Calculated properties

We ran the study of adsorption in HSE06+D4 (starting from r²SCAN's structures) on the (101) surface of orthorhombic SnIrCa (space group Pnma) and found that its ΔE_O* (HSE06+D4) is -0.52 eV, its ΔE_C* (HSE06+D4) is 1.41 eV and its difference in adsorption energies ΔE_ads(C) − ΔE_ads(O) from D4-corrected HSE06 is 1.93 eV.
We ran the study of adsorption in HSE06+D4 (starting from r²SCAN's structures) on the (0001) surface of Nb4SiC3 MAX phase and found that its ΔE_O* (HSE06+D4) is -1.977 eV.
When the (011) surface of orthorhombic Ga2SrTe2Se2 (space group Cccm) is calculated with the study of adsorption in HSE06+D4 (starting from r²SCAN+rVV10's structures), the ΔE_O* (HSE06+D4) is 1.29 eV, the ΔE_S* (HSE06+D4) is -0.21 eV and the difference in adsorption energies ΔE_ads(O) − ΔE_ads(S) from D4-corrected HSE06 is 1.506 eV.
We ran the study of adsorption in HSE06+D4 (starting from r²SCAN+rVV10's structures) on the (0001) surface of rhombohedral InGeTe (space group R-3m) and found that its ΔE_O* (HSE06+D4) is 2.56 eV, its ΔE_S* (HSE06+D4) is 1.59 eV and its difference in adsorption energies ΔE_ads(O) − ΔE_ads(S) from D4-corrected HSE06 is 0.971 eV.